Computed values

Formula; Symmetry; System; Theory; Result
KMnSe2; I-4m2; -; optB88-vdW; "DOS within ~0.2 eV of E_F 0.427 states/eV per atom; average v_F 3.358 10⁵ m/s; spin polarisation near the Fermi level 99.99 %; maximum spin magnetic moment on a single atom 3.684 μ_B"
Zr6PtPd; Pm-3; -; r²SCAN+SOC; DOS within ~0.2 eV of E_F 1.095 states/eV per atom
Zr2Ni2Sn; Cmmm; -; DFT-PBEsol; DOS within ~0.2 eV of E_F 0.630 states/eV per atom
Sb2Al3As5; I-4m2; at a pressure of 3 GPa; DFT (r2SCAN); DOS within ~0.2 eV of E_F 0.153 states/eV per atom
Pt4Zn; I4/m; -; HISS; "DOS within ~0.2 eV of E_F 0.467 states/eV per atom; Hill shear modulus 64.98 GPa; modulus of elasticity (Hill average) 178.7 GPa; elastic constant C11 296.8 GPa; elastic constant C12 200.4 GPa; elastic constant C13 209.7 GPa"
Sr2RhAl; R3m; -; vdW-DF2; "DOS within ~0.2 eV of E_F 0.699 states/eV per atom; average v_F 3.639 10⁵ m/s"
Ta4V2C3; P3m1; -; DFT (LDA); DOS within ~0.2 eV of E_F 0.354 states/eV per atom
YPdZn4; R3m; -; LAK; DOS within ~0.2 eV of E_F 0.474 states/eV per atom